DFT results

1. Al diffusion along the coincidence interface of Rh(111) with β-Si3N4(0001), matched at 25:3 surface cells, rotated by 30°, Si3N4 strained by 2% and 2%: PBEsol (remark: the same calculation in r2SCAN missed its lab check; an idealized interface) migration energy of the Al–vacancy pair on Rh sites along [-101] 1.94 eV, migration energy of the Al–vacancy pair on Rh sites along [1-21] 1.94 eV, E_m^[-101] (Al interstitial/interstitialcy) 2.23 eV, E_m^[1-21] (Al interstitial/interstitialcy) 2.23 eV
2. interfacial diffusion of Al along the N-terminated Rh(111)–TiN(111) coincidence boundary, 16:13 supercell match, relative rotation 13.9°, with the strain (-0.4% and -0.4%) applied to TiN: RPBE (remark: the same calculation in r2SCAN missed its lab check; an idealized interface) migration energy of the Al–vacancy pair on Rh sites along [-101] 1.38 eV, migration energy of the Al–vacancy pair on Rh sites along [1-21] 1.38 eV